Simulation summary

formula  symmetry  system  method  remark  result  experimental value
InAl3As2Sb2  R3m  (11-20) surface, 10.6 Å film  HSE06 hybrid DFT  -  E_surf 0.59 J/m²  -
Zr3Ga3Al (001) surface  C2/m  12.6 Å film  HSE06 hybrid DFT  -  density of states N(E) averaged over approximately E_F ± 0.2 eV 0.419 states/eV per atom  -
VAl12  Im-3  -  r2SCAN meta-GGA  -  atomic volume 16.4 Å^3/atom  -
RbLaS2 (11-20) surface  R-3m  6.4 Å film  SCAN+rVV10  -  conduction band minimum below the vacuum level 1.93 eV  -
Rb4BeP2  -  (11-20)-cut slab, about 9 Å thick (on the ordered crystal's own axes), with Cd for the outermost Be  DFT (PBEsol)  -  conduction band minimum below the vacuum level 2.37 eV  -
Mg3CdZn2Se6  Cm  neutral magnesium vacancy (site 3 of 3), 36-atom cell, from the pure elements  SevenNet-l3i5 (machine-learned potential)  -  formation energy 4.12 eV  -
Cd2SnS2Se (11-20) surface  P3m1  7.9 Å film  HSE06 hybrid DFT  -  calculated minimum direct band gap 1.335 eV  -
Au4Cu3In  C2/m  -  AM05  -  density of states N(E) averaged over approximately E_F ± 0.4 eV 0.300 states/eV per atom  -
ordered Rb0.5K1.5AuP  Pm  -  HSE06 hybrid DFT  -  calculated max. energy gap near E_F 1.482 eV; calculated highest occupied to lowest unoccupied eigenvalue gap 1.482 eV  -
tetragonal LiYF4 (001) surface  -  8.0 Å film  r2SCAN meta-GGA  -  conduction band minimum below the vacuum level 1.37 eV  -
IrCo4Al5  Cmmm  -  PET-OMat-S (machine-learned potential)  -  G_Hill 100.4 GPa; polycrystalline Young's modulus (Hill) 254.8 GPa; Hill-averaged Poisson ratio 0.269; aggregate compressional wave velocity V_P 6.411 km/s; transverse sound velocity v_t of the polycrystalline aggregate 3.605 km/s; elastic-constant Debye temperature T_D 520.2 K  -
Fe10Si  -  (100)-cut slab, about 10 Å thick, with Ni for the outermost Fe  DFT (PBEsol)  -  vacuum work function 4.53 eV  -
Cr3Co  Cmcm  -  MEAM (force field)  -  G_Hill 74.95 GPa; polycrystalline Young's modulus (Hill) 194.5 GPa; Hill-averaged Poisson ratio 0.297; aggregate compressional wave velocity V_P 5.806 km/s; transverse sound velocity v_t of the polycrystalline aggregate 3.118 km/s; elastic-constant Debye temperature T_D 458.2 K  -
L12 TbTl3 (111) surface  -  5.4 Å film  DFT-LDA  not the ground state; doubtful  density of states N(E) averaged over approximately E_F ± 0.2 eV 3.920 states/eV per atom  -
Ca3NbN3  Cmcm  neutral calcium vacancy (4-fold site), 28-atom cell  HSE06 hybrid DFT  doubtful: the moment doesn't fit the electron count, so bands are partly filled on this k-mesh  calculated max. energy gap near E_F 0.257 eV  -
CaAg2TeSe4  Imma  -  PET-OMAD-S (machine-learned potential)  -  G_Hill 19.57 GPa; polycrystalline Young's modulus (Hill) 52.94 GPa; Hill-averaged Poisson ratio 0.353; aggregate compressional wave velocity V_P 3.675 km/s; transverse sound velocity v_t of the polycrystalline aggregate 1.753 km/s; elastic-constant Debye temperature T_D 207.0 K  -
AlSiS3  P-31m  -  DFT-LDA  -  hole effective mass (harmonic mean over directions) 1.077 mₑ  -
TiZn3  -  (0001)-cut slab, about 8 Å thick  SCAN+rVV10  -  vacuum work function 4.13 eV  -
Ir4Si5  P21/m  Cd substituting for Ir (next to 3 Ir and 7 Si), 1 in 16  PET-OMAD-S (machine-learned potential)  -  substitution energy 3.23 eV  -
SnGe3Si6  I-4m2  neutral Ge interstitial, 30-atom cell, from the pure elements  HSE06 hybrid DFT  doubtful: it includes the strain energy of another functional's geometry  formation energy 4.09 eV  -
Fe3O4  Amm2  -  r2SCAN+rVV10  -  density of states N(E) averaged over approximately E_F ± 0.4 eV 0.297 states/eV per atom; maximum spin magnetic moment on a single atom 3.804 μB  Fe3O4 (Fd-3m): ordered moment = 4 μB (powder, for Fe, 298 K, A (tetrahedral) site, room temperature uncertain)
YGaGe (11-20) surface  P3m1  6.2 Å film  r2SCAN meta-GGA  doubtful: the cell's symmetry or starting geometry may have kept it from a lower structure  density of states N(E) averaged over approximately E_F ± 0.2 eV 0.542 states/eV per atom  -
Pt4Ag (10-11) surface  R-3m  7.2 Å film  HSE06 hybrid DFT  -  calculated energy band gap 0.00 eV  -
HfS3  P21/m  carbon atom occupying a sulfur lattice site (site 2 of 3), 1 in 24  r2SCAN+rVV10  -  a-axis length 5.077 angstrom; b-axis lattice constant 3.628 angstrom; c-axis lattice parameter 8.964 angstrom; mean shortest interatomic distance from the doping site 1.696 angstrom; volumetric strain based on volume per atom 0.221 %  -
ordered W0.5Mo0.5  P4/nmm  neutral tungsten vacancy (site 1 of 2), 32-atom cell  r2SCAN meta-GGA  -  density of states N(E) averaged over approximately E_F ± 0.4 eV 0.504 states/eV per atom  -
La2PtPd2  Immm  (001) surface, 4.0 Å film  HSE12s+SOC  -  density of states N(E) averaged over approximately E_F ± 0.2 eV 0.785 states/eV per atom  -
MgSc4PtCu2 (10-10) surface  R-3m  4.0 Å film  HISS  -  vacuum work function 3.11 eV  -
Ir2Ni (110) surface  Immm  13.0 Å film  optB88-vdW  doubtful: it includes the strain energy of another functional's geometry  E_surf 2.52 J/m²  -
Y2Pd2Ga  P4/mbm  neutral palladium vacancy, 30-atom cell, from the pure elements  r2SCAN+D3(BJ)-ATM  -  formation energy 1.43 eV  -
WNi7  P-6m2  Co substituting for Ni (site 3 of 3), 1 in 21  WC  -  density of states N(E) averaged over approximately E_F ± 0.4 eV 1.361 states/eV per atom  -
PuOsB2  Pnma  tantalum atom occupying a plutonium lattice site, 1 in 8  DFT (PBEsol)  -  a-axis length 5.643 angstrom; b-axis lattice constant 5.296 angstrom; c-axis lattice parameter 6.351 angstrom; average of the 13 shortest interatomic distances from the doping site 2.760 angstrom; volumetric strain based on volume per atom -1.331 %  -
ScIn2GaO6  Cm  neutral O interstitial, 30-atom cell, from the pure elements  MACE-MPA-0 (machine-learned potential)  -  formation energy 1.12 eV  -